Calculated properties

calcium thiogallate (CaGa2S4) [Cccm], uniaxial strain ε = +1.5% along [100] / DFT (PBEsol) / maximum distance from Ca to its first-shell neighbors: 3.012 angstrom / mean transverse strain ε_trans: -0.328 %
orthorhombic CaTiO3 [Pnma], -1% uniaxial strain along [001] / DFT (PBEsol) / maximum distance from Ca to its first-shell neighbors: 2.644 angstrom / mean transverse strain ε_trans: 0.284 %
CaS3 [Pmm2], at 0.5 GPa / DFT (PBEsol) (remark: doubtful: the k-mesh, or the interpolation on it, may be too coarse) / maximum distance from Ca to its first-shell neighbors: 2.872 angstrom
Ca3GeS [Imma] / r2SCAN meta-GGA / maximum distance from Ca to its first-shell neighbors: 2.921 angstrom
Ca3ZnF8 [Cmmm], (100)-plane biaxial strain: -3.6% / DFT (PBEsol) / maximum distance from Ca to its first-shell neighbors: 2.235 angstrom / strain component in the direction normal to (100): 1.976 %
Ca3CdO4 [Cmmm], -1.5% uniaxial strain along [100] / DFT (PBEsol) / maximum distance from Ca to its first-shell neighbors: 2.387 angstrom / mean transverse strain ε_trans: 0.394 %
CaPbNb2O6 [Amm2], uniaxial strain ε = -4.5% along [100] / DFT (PBEsol) (remark: doubtful) / maximum distance from Ca to its first-shell neighbors: 3.080 angstrom
Ca3CdF8 [Cmmm], uniaxial strain ε = -1% along [001] / DFT (PBE) / maximum distance from Ca to its first-shell neighbors: 2.395 angstrom / mean transverse strain ε_trans: 0.342 %